DFT results

We ran sX-LDA on Ag2CdSiSe2Te2 (Pc) (remark: doubtful: it includes the strain energy of another functional's geometry) and found that its total-energy difference E − E(ordered Fmm2) is -8.045 meV/atom.

When Pb₂SeS₃ (Pmc2₁) is calculated with DFT (PBEsol), the total-energy difference E − E(ordered Fmm2) is -2.727 meV/atom.

When Zr₄N₄BrClI₂ (C2) is calculated with PET-OMat-S+D3(BJ) (machine-learned potential), the total-energy difference E − E(ordered Fmm2) is -5.219 meV/atom.